Computed values

[r2SCAN ΔSCF] m-HfO2(010) between two Mo(110) contacts (5.6 extra O/nm²), O atom (bonded to 3 Hf at 2.09 to 2.16 Å and 1 Ti at 2.32 Å; bonded to the added Ti; 4.3 Å into the monoclinic HfO2(010) from the electrode's outer plane) at Ti on Hf's site (3.2 Å into the monoclinic HfO2(010) from the electrode's outer plane) in a stack (remark: atoms' shifts narrowly missed their lab check; one small model of the interface): O 1s core-level shift (CLS) referenced to the same atom in the defect-free cell = -0.31 eV
[RPBE ΔSCF on r2SCAN+rVV10 geometries] bare Co(0001), O atom (bonded to C, and to 3 Co of the surface) of intact adsorbed butanal, coverage 1.19 per nm² (remark: not checked against measurements): core-level O 1s binding-energy shift (relative to O bonded to C in gaseous butanal, after adding the adsorbate-free surface's work function) = -1.95 eV
[r2SCAN ΔSCF] amorphous In-Zn oxide (In:Zn = 2:1), O atom (neighbours Zn at 1.93 Å (which has 4 O), Zn at 2.07 Å (3 O), In at 2.16 Å (6 O), In at 2.41 Å (6 O); 3.54 Å from the defect) at an O vacancy (charge 0; the missing O was bonded to 1 In and 2 Zn; nearest metals Zn at 1.7 Å, In at 1.8 Å, Zn at 2.4 Å, In at 3.5 Å and In at 3.5 Å) (remark: not checked against measurements; a learned potential made the glass; includes a lasting rearrangement of the glass): O 1s core-level binding energy shift relative to the O average in the defect-free film = -0.03 eV
[PBEsol ΔSCF on r2SCAN+rVV10 geometries] AlN(10-10), with one F on each top Al and one H on each top N, O atom (bonded to Mo; one of 2 alike) of intact adsorbed MoO2Cl2, coverage 1.08 per nm² (remark: not checked against measurements): O 1s core-electron binding energy shift (ΔCEBE) relative to O bound to Mo in an isolated MoO2Cl2 molecule = -1.36 eV
[HSE06 ΔSCF] amorphous Al2O3 on an amorphous In3GaZn2O8 substrate, O atom (bonded to 1 Ga at 1.85 Å, 1 Zn at 1.89 Å and 1 In at 2.19 Å; 3.6 Å from the defect's centre; 1.7 Å into the amorphous In3GaZn2O8 from the interface) at an In vacancy with added H (charge -2; 2.3 Å into the amorphous In3GaZn2O8 from the interface) in a stack (remark: atoms' shifts narrowly missed their lab check; one small model of the interface; includes a wider rearrangement of the stack; atoms move off their sites): O 1s core-level shift (CLS) referenced to the same atom in the defect-free cell = -0.14 eV
[HSE06 ΔSCF] amorphous SiO2 on an amorphous InGaZnO4 substrate, O atom (bonded to 1 H at 1.04 Å and 2 Ga at 1.84 to 1.98 Å; bonded to the added H; 4.6 Å into the amorphous InGaZnO4 from the interface) at a Ga vacancy with added 3 H (charge 0; 3.0 Å into the amorphous InGaZnO4 from the interface) in a stack (remark: atoms' shifts narrowly missed their lab check; one small model of the interface; includes a wider rearrangement of the stack; an unsure alignment; atoms move off their sites): O 1s core-level shift (CLS) referenced to the same atom in the defect-free cell = 0.09 eV
[HSE06 ΔSCF on r2SCAN+rVV10 geometries] La2O3(0001) (hexagonal, hydroxylated, 10.0 OH/nm²), O atom (in C3H8AlO2; bonded to C and Al; accepting 2 H bonds from O) of the adsorbed product of the step O-AlMe(OiPr)* + H2O → O-Al(OH)(OiPr)* + CH4 (earlier: AlMe2(OiPr) monomer binds at O-H and loses Me as CH4), at a coverage of 0.83/nm² (remark: its lab check passed, but had no case like this; one of several forms of this termination; the surface is metastable, as it has a lower form; the substrate's O line converged slowly; the product may have lower forms; a little less sure, as it converged slowly): O 1s CLS relative to the substrate component = 3.13 eV
[HSE06 ΔSCF on r2SCAN geometries] romarchite (SnO), K on the Sn site, charge -1, atom: O with 3 Sn at 2.13 to 2.15 Å and 1 K at 2.61 Å, 2.6 Å from the defect (remark: such values missed their lab check): change in oxygen 1s binding energy from its perfect-crystal value = -0.55 eV
[r2SCAN ΔSCF] amorphous Ga-Zn-O with Ga:Zn = 1:1, O atom (neighbours Ga at 1.88 Å (which has 4 O), Ga at 1.89 Å (4 O), Zn at 1.99 Å (4 O); 2.38 Å from the defect) at an O vacancy holding one H (charge +1; as H on metal; the missing O was bonded to 2 Ga and 2 Zn; nearest metals Ga at 1.8 Å, Ga at 2.1 Å, Zn at 2.4 Å, Zn at 2.4 Å and Zn at 3.5 Å) (remark: not checked against measurements; a learned potential made the glass; without the cell's charged background, about 0.2 eV higher per unit of positive charge): O 1s core-level binding energy shift relative to the O average in the defect-free film = 0.25 eV
[PBEsol ΔSCF on HSE06 geometries] orthorhombic Hf0.5Zr0.5O2(100) on amorphous SiO2, O atom (bonded to 1 Si at 1.59 Å and 1 Hf at 2.03 Å with an angle of 100°; 4.5 Å from the defect's centre; 0.8 Å into the amorphous SiO2 from the interface) at an O vacancy (charge 0; 0.4 Å into the orthorhombic Hf0.5Zr0.5O2 from the interface) in a stack (remark: atoms' shifts narrowly missed their lab check; one small model of the interface; the alloy is an ordered stand-in): O 1s core-level shift (CLS) referenced to the same atom in the defect-free cell = -0.02 eV, contribution of initial-state effects to the oxygen 1s XPS shift compared with the same atom without the defect = -0.02 eV, screening part of the defect-induced O 1s core-level shift (same atom, with vs. without the defect) = 0.00 eV
[PBEsol ΔSCF on r2SCAN+rVV10 geometries] Ir(111), with a quarter layer of O in fcc hollows (2×2), O atom (in C4CrO4; bonded to C, and to Ir of the surface) of reacted Cr(CO)6 (split into C4CrO4 (on Ir), CO2 (with O from the slab, with no bond to the surface) and CO (on Ir)), coverage 0.98 per nm² (remark: not checked against measurements; other products may be lower): BE(O 1s) + Φ(adsorbate-free surface) − BE(O 1s, O bonded to C in Cr(CO)6 gas) = -2.65 eV
[HSE06 ΔSCF on r2SCAN geometries] wurtzite BeO, H interstitial next to F on the O site, charge -2, atom: O with 3 Be at 1.57 to 1.58 Å, 3.7 Å from the defect (remark: such values missed their lab check): change in oxygen 1s binding energy from its perfect-crystal value = -2.12 eV
[HSE06 ΔSCF on r2SCAN geometries] HfZrO4 [Pc], Ta on Hf's site next to a vacancy of O, polar orthorhombic phase, Hf and Zr in alternate (001) planes, charge +1, on the O site with 2 Hf at 2.13 to 2.25 Å and 2 Zr at 2.13 to 2.26 Å, atom: O with 1 Ta at 1.93 Å, 1 Hf at 2.20 Å and 1 Zr at 2.24 Å, 1.9 Å from the defect (remark: such values missed their lab check): ΔEB(O 1s) relative to the same site in the perfect lattice = 0.44 eV, ΔEB(O 1s) relative to the perfect-crystal O site average = 0.20 eV
[r2SCAN ΔSCF] amorphous In-Zn-O with In:Zn = 1:5, O atom (of a hydroxyl; neighbours Zn at 1.93 Å (which has 4 O), Zn at 1.97 Å (4 O); H at 0.982 Å; 0.98 Å from the defect) at interstitial H (charge +1; as a hydroxyl; nearest metals Zn at 2.4 Å, Zn at 2.6 Å, Zn at 2.6 Å, Zn at 2.8 Å and Zn at 2.9 Å) (remark: a learned potential made the glass; includes a lasting rearrangement of the glass; without the cell's charged background, about 0.2 eV higher per unit of positive charge): O 1s core-level binding energy shift relative to the O average in the defect-free film = 0.77 eV
[HSE06 ΔSCF on r2SCAN geometries] amorphous In-Ga-O with In:Ga = 1:5, O atom (neighbours Ga at 1.86 Å (which has 4 O), Ga at 1.92 Å (5 O), In at 2.12 Å (5 O); 3.59 Å from the defect) at an O vacancy (charge 0; the missing O was bonded to 1 In and 2 Ga; nearest metals Ga at 1.5 Å, In at 1.8 Å, Ga at 2.3 Å, Ga at 3.2 Å and Ga at 3.4 Å) (remark: not checked against measurements; a learned potential made the glass): O 1s core-level binding energy shift relative to the O average in the defect-free film = -0.15 eV
[r2SCAN ΔSCF on HSE06 geometries] monoclinic HfO2(001) on amorphous SiO2, O atom (bonded to 4 Hf at 2.17 to 2.22 Å; 3.2 Å from the defect's centre; 2.6 Å into the monoclinic HfO2 from the interface) at an O vacancy (charge +1; spin moment 1 μB; 0.8 Å into the monoclinic HfO2 from the interface) in a stack (remark: atoms' shifts narrowly missed their lab check; one small model of the interface; the mean of any spin-split line): O 1s core-level shift (CLS) referenced to the same atom in the defect-free cell = 0.37 eV
[r2SCAN ΔSCF on r2SCAN+rVV10 geometries] bare, distorted (100) surface of cubic TaN, O atom (bonded to C; one of 2 alike) of intact adsorbed dicobalt hexacarbonyl tert-butylacetylene, at a coverage of 0.65/nm² (remark: not checked against measurements; the thin slab distorts; the surface is metastable, as it has a lower form; a lower magnetic state wasn't used; partly dissociated, with a bond stretched by over 18%; the slab is probably too thin, so it may be 0.4 eV off; a charge-transfer final state, so the main line may lie higher): ΔEB(O 1s) + Φ(adsorbate-free surface), relative to gaseous Co2(CO)6(HC≡CtBu), O bonded to C = -3.50 eV, final-state (screening) part of the O 1s shift (relative to O bonded to C in gaseous CCTBA, after adding the adsorbate-free surface's work function) = -1.95 eV
[LAK ΔSCF on r2SCAN geometries] monoclinic HfO2(001) between Ti3AlC(001) electrodes, O atom (bonded to 2 Hf at 2.01 to 2.02 Å and 1 Ti at 2.13 Å; 2.9 Å from the defect's centre; 2.1 Å into the monoclinic HfO2(001) from the electrode's outer plane) at interstitial C (0.5 Å outside the electrode's outer plane) in a stack (remark: atoms' shifts narrowly missed their lab check; one small model of the interface; the stack's own moments are left out; the shift's zero is unsure by a few tenths of an eV): oxygen 1s core-electron binding energy relative to its average between 3 and 5.5 Å from the metal in defect-free monoclinic HfO2(001) = -0.99 eV
[LAK ΔSCF on r2SCAN geometries] a-In–Ga–Zn–O with cation ratio In:Ga:Zn = 1:1:4, O atom (of a hydroxyl; neighbours Zn at 1.98 Å (which has 3 O), Zn at 2.01 Å (4 O), Zn at 2.15 Å (5 O); H at 1.002 Å; 1.0 Å from the defect) at interstitial H (charge -1; as a hydroxyl; nearest metals Zn at 2.3 Å, Zn at 2.7 Å, Zn at 2.7 Å, Ga at 2.8 Å and In at 2.8 Å) (remark: a learned potential made the glass; metals trap two of the electrons, and in HSE06 such forms are almost never as stable as charge +1; includes a lasting rearrangement of the glass; without the cell's charged background, about 0.2 eV higher per unit of positive charge): O 1s core-level binding energy shift relative to the O average in the defect-free film = 0.94 eV
[HSE06 ΔSCF on r2SCAN geometries] amorphous In-Zn-O with In:Zn = 1:2, O atom (neighbours Zn at 1.92 Å (which has 3 O), In at 2.10 Å (5 O), Zn at 2.11 Å (5 O), In at 2.19 Å (5 O); 2.94 Å from the defect) at an O vacancy holding one H (charge +1; as H on metal; the missing O was bonded to 1 In and 3 Zn; nearest metals Zn at 1.9 Å, Zn at 1.9 Å, In at 2.4 Å, Zn at 2.8 Å and In at 3.0 Å) (remark: not checked against measurements; a learned potential made the glass; includes a lasting rearrangement of the glass; without the cell's charged background, about 0.2 eV higher per unit of positive charge): O 1s core-level binding energy shift relative to the O average in the defect-free film = 0.16 eV
[HSE06 ΔSCF] As-terminated GaAs(001) capped with Al2O3, O atom (bonded to 3 Al at 1.75 to 1.85 Å; 3.1 Å from the defect's centre; 1.9 Å into the amorphous Al2O3 from the interface) at an As dangling bond (backed by two Ga and one As) (charge -1; 0.7 Å into the GaAs from the interface) in a stack (remark: atoms' shifts narrowly missed their lab check; one small model of the interface): O 1s BE shift (reference: mean peak position inside the amorphous Al2O3, defect absent) = 0.03 eV
[PBEsol ΔSCF on r2SCAN+rVV10 geometries] SiO2(101) (α-cristobalite, 4.9 OCH3 nm⁻²), O atom (in OH; bonded to H, and to C of the surface; donating an H bond to O) of reacted atomic O (turned into OH (with H from the slab, on C)), at a coverage of 0.61/nm² (remark: not checked against measurements; other products may be lower): ΔEB(O 1s) relative to O bound to 2 H in H2O(g) = -2.65 eV
[r2SCAN ΔSCF on HSE06 geometries] GaN(0001)–Al2O3 interface structure, O atom (bonded to 3 Al at 1.77 to 1.99 Å; 2.5 Å from the defect's centre; 4.2 Å into the amorphous Al2O3 from the interface at the N face (000-1) of GaN) at interstitial H (charge -1; 4.2 Å into the amorphous Al2O3 from the interface at the Ga face (0001) of GaN) in a stack (remark: atoms' shifts narrowly missed their lab check; one small model of the interface; the glass has partly ordered): O 1s core-level shift (CLS) referenced to the same atom in the defect-free cell = -1.03 eV
[LAK ΔSCF on r2SCAN geometries] a-In–Ga–Zn–O with cation ratio In:Ga:Zn = 3:2:1, O atom (neighbours Ga at 1.83 Å (which has 4 O), In at 2.06 Å (5 O), In at 2.25 Å (6 O); H at 2.07 Å; 2.07 Å from the defect) at an O vacancy holding one H (charge -1; as H on metal; the missing O was bonded to 2 In and 2 Ga; nearest metals Ga at 1.6 Å, Ga at 1.7 Å, In at 2.5 Å, In at 2.9 Å and In at 3.5 Å) (remark: not checked against measurements; a learned potential made the glass; metals trap two of the electrons, and in HSE06 such forms are almost never as stable as charge +1; includes a lasting rearrangement of the glass; without the cell's charged background, about 0.2 eV higher per unit of positive charge): O 1s core-level binding energy shift relative to the O average in the defect-free film = 0.03 eV